Simulation summary

Task: estimate the LDA result for MoNi<sub>2</sub>Al intermetallic (space group No. 123) (remark: doubtful).
Answer: mean Fermi velocity ⟨v<sub>F</sub>⟩ 3.515 10⁵ m/s

Task: estimate the SG4 result for MgCd<sub>3</sub> intermetallic (space group No. 139) (remark: doubtful).
Answer: mean Fermi velocity ⟨v<sub>F</sub>⟩ 11.66 10⁵ m/s

Task: estimate the r2SCAN result for HfZrLiAg intermetallic (space group No. 99) (remark: doubtful).
Answer: mean Fermi velocity ⟨v<sub>F</sub>⟩ 4.558 10⁵ m/s

Q: What does PBEsol give for MoAu intermetallic (space group No. 59) (cell parameters taken from TaAu) (remark: doubtful)?
A: The mean Fermi velocity ⟨v<sub>F</sub>⟩ is 3.450 10⁵ m/s.